Calculated properties

Within r2SCAN+rVV10, R3̄m Ge₄As₂Te₇(0001) covered by P6₃mc CdBr₂(0001) [4H polytype] is found to have a work of separation per unit area of 0.242 J/m^2, a closest atomic contact across the interface of 4.00 Å and an interface dipole potential step ΔV of -0.0494 eV.

I4̄2m Ag₂ZnSnS₄(110) covered by Fdd2 Sr₃As₄(110), coincidence cell 2 was studied in r2SCAN+rVV10, where its work of separation per unit area equals 0.962 J/m^2, its closest atomic contact across the interface equals 2.52 Å and its interface dipole potential step ΔV equals -2.00 eV.

R3̄m NaInSe₂(101̄1) covered by P3̄m1 PtTe₂(0001) was studied in r2SCAN+rVV10 (remark: this method failed a lab check: work of separation), where its work of separation per unit area equals 0.291 J/m^2.

P3₁21 AlAsO₄(0001) covered by Fm3̄m Al(111) was studied in r2SCAN+rVV10 (remark: this method failed a lab check: work of separation), where its work of separation per unit area equals 0.896 J/m^2.

Within r2SCAN+rVV10, Cmce Bi₂TeO₆(010) covered by I4/mmm SrO₂(001) is found to have a work of separation per unit area of 0.721 J/m^2, a closest atomic contact across the interface of 2.49 Å and an interface dipole potential step ΔV of -0.421 eV.

Fm3̄m Li₂O(111) covered by Fm3̄m CaO(100) was studied in r2SCAN+rVV10, where its work of separation per unit area equals 0.526 J/m^2, its closest atomic contact across the interface equals 1.98 Å and its interface dipole potential step ΔV equals 0.306 eV.

Na₂Sn(OH)₆ (2L) was studied in r2SCAN+rVV10, where its separation energy per unit area equals 0.425 J/m^2, its interlayer sliding stiffness equals 99.2 GPa/nm and its interlayer gap d_gap (nucleus to nucleus) equals 0.736 Å.

Within r2SCAN+rVV10, Pnma Ru4Si3(001) on Fm-3m NbN(100) is found to have a work of separation per unit area of 2.49 J/m^2, a closest atomic contact across the interface of 2.05 Å and a CPD of 1.50 eV.

Within r2SCAN+rVV10, I4̄2d AgGaS₂(110) covered by F4̄3m GaP(110) is found to have a work of separation per unit area of 0.810 J/m^2, a closest atomic contact across the interface of 2.19 Å and an interface dipole potential step ΔV of -0.182 eV.

P6₃/mmc CaIn₂P₂(0001) covered by I4₁md NbP(101), coincidence cell 2 was studied in r2SCAN+rVV10 (remark: this method failed a lab check: work of separation), where its work of separation per unit area equals 1.94 J/m^2.

Within r2SCAN+rVV10, Pca2₁ HfO₂(100) covered by Pnma IrGe(001) (remark: this method failed a lab check: work of separation) is found to have a work of separation per unit area of 1.05 J/m^2.

Within r2SCAN+rVV10, F-43m TbNiSb(110) on Fm-3m Mg2Si(110) is found to have a work of separation per unit area of 1.94 J/m^2, a closest atomic contact across the interface of 2.31 Å and an interface dipole potential step ΔV of -0.0697 eV.

Within r2SCAN+rVV10, P212121 ZnO2H2(001) on Pnma Mg2SiO4(010) is found to have a work of separation per unit area of 2.33 J/m^2, a closest atomic contact across the interface of 1.72 Å and an interface dipole potential step ΔV of 0.670 eV.

Within r2SCAN+rVV10, F4̄3m GaAs(100) covered by Pm3̄m SrZrO₃(100), coincidence cell 2 is found to have a work of separation per unit area of 1.36 J/m^2, a closest atomic contact across the interface of 1.88 Å and an interface dipole potential step ΔV of -1.14 eV.

Within r2SCAN+rVV10, P4₂/mnm ZnF₂(100) covered by R3̄m TlSbTe₂(112̄0) is found to have a work of separation per unit area of 0.616 J/m^2, a closest atomic contact across the interface of 2.66 Å and an interface dipole potential step ΔV of -1.51 eV.

P4₂/nmc ZrO₂(101) covered by R3̄m AgScO₂(112̄0) was studied in r2SCAN+rVV10, where its work of separation per unit area equals 1.34 J/m^2, its closest atomic contact across the interface equals 2.00 Å and its interface dipole potential step ΔV equals -1.30 eV.

Fd3̄m Ge(110) covered by Fm3̄m ErSb(100), coincidence cell 2 was studied in r2SCAN+rVV10 (remark: this method failed a lab check: work of separation), where its work of separation per unit area equals 1.09 J/m^2.

I4̄2m NiSi₃P₄(100) covered by Fm3̄m Pt(100) was studied in r2SCAN+rVV10 (remark: this method failed a lab check: work of separation), where its work of separation per unit area equals 4.25 J/m^2.

Fm-3m Pt(111) on R-3c InBO3(10-11), fit 2 was studied in r2SCAN+rVV10 (remark: this method failed a lab check: work of separation), where its work of separation per unit area equals 1.11 J/m^2.

Within r2SCAN+rVV10, P4₂/mnm SnO₂(100) covered by Fm3̄m PbTe(110), coincidence cell 3 is found to have a work of separation per unit area of 0.966 J/m^2, a closest atomic contact across the interface of 2.46 Å and an interface dipole potential step ΔV of -1.43 eV.

I4̄ Hg₂GeSe₄(001) covered by Fm3̄m MgO(100) was studied in r2SCAN+rVV10, where its work of separation per unit area equals 0.422 J/m^2, its closest atomic contact across the interface equals 2.48 Å and its interface dipole potential step ΔV equals -0.592 eV.

C222₁ BaNb₂O₆(001) covered by P6/mmm LaCu₂(0001) was studied in r2SCAN+rVV10 (remark: this method failed a lab check: work of separation), where its work of separation per unit area equals 2.53 J/m^2.

Within r2SCAN+rVV10, YF₃(111) (β-YF3 structure) with a Pd(111) overlayer (remark: this method failed a lab check: a work of adhesion's change between two substrates) is found to have an interface separation energy of 0.630 J/m^2, a work of adhesion (limited to the metal's work of cohesion) of 0.635 J/m^2 and a contact angle (CA) of 132 degrees.

Within r2SCAN+rVV10, Fm3̄m Cu(100) covered by Cmcm YSi(010), coincidence cell 4 is found to have a work of separation per unit area of 2.18 J/m^2, a closest atomic contact across the interface of 2.56 Å and a CPD of -2.11 eV.

WO₃(001) (monoclinic tungsten trioxide structure) with an Os(0001) overlayer was studied in r2SCAN+rVV10 (remark: this method failed a lab check: a work of adhesion's change between two substrates), where its interface separation energy equals 0.890 J/m^2, its work of adhesion (limited to the metal's work of cohesion) equals 0.893 J/m^2 and its contact angle (CA) equals 139 degrees.

P3̄m1 SrMg₂As₂(101̄1) covered by P3̄m1 CaCd₂As₂(101̄1), coincidence cell 2 was studied in r2SCAN+rVV10, where its work of separation per unit area equals 1.30 J/m^2, its closest atomic contact across the interface equals 2.64 Å and its interface dipole potential step ΔV equals 0.831 eV.

Within r2SCAN+rVV10, P-4m2 Si3Ge(112) [diamond structure (110)] on P-4m2 Ga2AsP(112) [zincblende (110)] is found to have a work of separation per unit area of 2.53 J/m^2, a closest atomic contact across the interface of 2.29 Å and an interface dipole potential step ΔV of 0.144 eV.

Within r2SCAN+rVV10, Im3̄m W(111) covered by P3̄m1 NiTe₂(0001) is found to have a work of separation per unit area of 2.39 J/m^2, a closest atomic contact across the interface of 2.63 Å and a CPD of 0.431 eV.

Within r2SCAN+rVV10, CuPd(110) on Al2O3(100) (β-gallia structure) (remark: this method failed a lab check: a work of adhesion's change between two substrates) is found to have an interface separation energy of 0.790 J/m^2, a work of adhesion (limited to the metal's work of cohesion) of 0.795 J/m^2 and a contact angle (CA) of 126 degrees.

Fm3̄m SrO(100) covered by Fm3̄m GeTe(100) was studied in r2SCAN+rVV10, where its work of separation per unit area equals 0.664 J/m^2, its closest atomic contact across the interface equals 1.86 Å and its interface dipole potential step ΔV equals 2.00 eV.

Fm-3m Ag(111) on Pm-3m LuMg(111) was studied in r2SCAN+rVV10, where its work of separation per unit area equals 2.38 J/m^2, its closest atomic contact across the interface equals 2.64 Å and its CPD equals 1.51 eV.

P6₃/mmc InSe(0001) covered by Pnma BiF₃(101) was studied in r2SCAN+rVV10, where its work of separation per unit area equals 0.288 J/m^2, its closest atomic contact across the interface equals 2.90 Å and its interface dipole potential step ΔV equals 0.468 eV.